First-principles data

At the HSE06 level, cubic NiRuSc2 (110) (space group Fm-3m) (6.7 Å thick film) shows a density of states within about 0.2 eV of the Fermi level of 0.420 states/eV per atom.

According to MS-PBEl, tetragonal AgPt5 (110) (space group P4/mmm) (9.8 Å thick film) has a computed band gap of 0.00 eV.

According to HSE06, rhombohedral Ga2Zn2Ca2Ba (11-20) (space group R-3m) (6.8 Å thick film) has a density of states within about 0.2 eV of the Fermi level of 0.663 states/eV per atom.

According to r²SCAN, NiMoB (space group P4/nbm) has a volume of 10.4 Å³/atom.